{"formula": "CsRbH2", "sg": "P4/mmm", "xc": "optB88-vdW", "E_mix (ref. RbH and CsH, both Fm-3m) [meV/atom]": 14.33}